Simulation summary

Pd₂ZnIn (Fm3̄m) was studied in HSE06, where its density of states within about 0.4 eV of the Fermi level equals 0.273 states/eV per atom.